Simulation summary

formula & symmetry & functional & calculated energy band gap [eV] & measured \\
\hline
orthorhombic CuHgAlTe$_{3}$ & P222$_{1}$ & HSE & 1.17 & - \\
chalcopyrite CuInS2 & I-42d & HSE & 1.20 & band gap = 1.53 eV (chalcopyrite) \\